First-principles data

Formula, Symmetry, Case, Functional, Remark, Result
ordered ZnSn0.5Ge0.5As2, No. 5, -, HSE06, -, calculated bandgap energy 0.92 eV
NbTe5, No. 63, "2D sheet, 1 layer", SCAN+rVV10, -, electronic density of states near the Fermi level (within about 0.2 eV) 0.391 states/eV per atom
B5P2AsSb2, No. 160, "(11-20)-oriented surface, 6.9 Å film", HSE06, -, calculated minimum vertical band gap 1.283 eV
Ti3Se4, No. 176, "germanium replacing titanium, 1 in 12", PET-MAD-S 1.6 (machine-learned potential), -, substitution energy 3.33 eV
BaIrSbO6, P312, "neutral O vacancy, 27-atom cell", PBEsol, -, calculated width of the largest electronic gap close to E_F 0.774 eV; calculated energy gap between occupied and unoccupied states 0.000 eV
Zr3PTe14, Cm, middle pair, r²SCAN+rVV10, doubtful: it includes the strain energy of another functional's geometry, defect–defect interaction energy (negative if attractive) -0.003 eV
Cu2ZrF8, No. 97, "(101)-oriented surface, 14.1 Å film", EV93, -, magnetic moment 0.18 μB per atom
Hf2Fe2Zn, No. 127, "copper replacing iron, 1 in 12", PBEsol, -, substitution energy 0.02 eV
CsYMnBr6, P312, -, PBEsol, -, incompressibility 13 GPa
AuSnSb2, No. 65, "(100)-oriented surface, 11.8 Å film", LDA, -, electronic density of states near the Fermi level (within about 0.2 eV) 0.515 states/eV per atom
MgHgSe2, Cm, -, PBEsol, -, formation energy from the elements -0.71 eV/atom
Zr2Co2Al, No. 71, -, PBEsol, without LO-TO splitting, highest phonon wavenumber at q = 0 (without LO–TO splitting) 372 1/cm
Rb4I3BrF4, Amm2, -, r²SCAN, -, formation energy from the elements -2.01 eV/atom
Ti5Pd6Al, No. 71, -, r²SCAN, -, formation energy from the elements -0.61 eV/atom
TaNbW6, P4/mmm, "neutral Nb vacancy, 32-atom cell, from the pure elements", OFR2, doubtful: it includes the strain energy of another functional's geometry, formation enthalpy 4.47 eV
WMo2Si6, Fmmm, -, LDA, -, calculated bandgap energy 0.00 eV